At the r²SCAN level, the 119Sn Mössbauer spectrum of ZrCuSn2 in P4/nmm shows a mean isomer shift against CaSnO3 or SnO2 of 1.86 mm/s.